First-principles data

RuTaO₄ in I4₁md by DFT-r2SCAN -> ρ_calc 8.53 g/cm³, E_hull (compound itself excluded from the hull) 31 meV atom⁻¹, cohesive energy 6.46 eV/atom, density of states at the Fermi energy 0.08 per eV per atom
low quartz (SiO₂) by r2SCAN+rVV10 -> ρ_calc 2.71 g/cm³, E_hull (compound itself excluded from the hull) -378 meV atom⁻¹, cohesive energy 6.56 eV/atom [measured: density = 2.65 g/cm³ (β-quartz (low-temperature, trigonal), 298 K), cohesive energy = 434 kcal/mol, or 6.27 eV per atom (quartz)]
BaAuC₄ in P6/mmm by r2SCAN+rVV10 -> formation energy -0.30 eV/atom
Ca₂GaSb(BO₃)₄ in P1̄ by DFT-r2SCAN -> formation energy -2.59 eV/atom
BiTa₇O₁₉ in P6̄c2, (0001) slab by the study of adsorption in HSE06+D4 (starting from r2SCAN's structures) -> OH adsorption energy (HSE06+D4) 0.68 eV
Zr3Ir2Au4 in C2/m by DFT-r2SCAN -> volume per atom 18.2 Å3/atom
Zn₄V₂O₉ in P2₁ by DFT-HSE06 -> formation energy -1.96 eV/atom
Ni₃InN in Pm3̄m, (111) slab, NSP calculation by r2SCAN+rVV10 -> surface energy per unit area 1.78 J m⁻²
Tl₃Y₅O₁₂ in P6₃mc by DFT-HSE06 -> formation energy -2.51 eV/atom
TlPF₆ in R3̄ by DFT-r2SCAN -> electronic contribution to the dielectric constant from r2SCAN 2.32
TlZr₂Se₄ in Cmcm by r2SCAN+rVV10 -> average surface energy γ_avg of the Wulff particle 0.55 J m⁻², percentage area of the main crystallographic form in the equilibrium habit 23 %, Wulff shape flatness 1.08, crystal elongation from the Wulff construction 1.1, Wadell sphericity of the Wulff polyhedron 0.93, E_form (5 nm NP) -1.185 eV/atom
LaYAl₂O₆ in P2₁/m by DFT-r2SCAN -> crystal elongation from the Wulff construction 1.11, Wulff shape flatness 1.08, percentage area of the main crystallographic form in the equilibrium habit 31 %, average surface energy γ_avg of the Wulff particle 1.57 J m⁻², E_form (5 nm NP) -3.466 eV/atom, Wadell sphericity of the Wulff polyhedron 0.93
Gd₂O₂Te in I4/mmm by r2SCAN+rVV10 -> largest site-resolved magnetic moment 6.85 Bohr magnetons, μ_0M_s 0.00 T, energy of the lowest non-ferromagnetic order relative to the ferromagnetic state -5.8 meV per magnetic atom
In₂Ge₂S₅ in P3̄m1 by r2SCAN+rVV10 -> formation energy -0.49 eV/atom
Ni₉As₈ in Fm3̄m by r2SCAN+rVV10 -> ρ_calc 7.03 g/cm³, E_hull (compound itself excluded from the hull) 84 meV atom⁻¹, cohesive energy 4.28 eV/atom, density of states at the Fermi energy 0.46 per eV per atom
Ir2Si in Fm-3m, neutral Ir vacancy by DFT-r2SCAN -> net moment change per monovacancy (ΔM_vac) 0.00 Bohr magnetons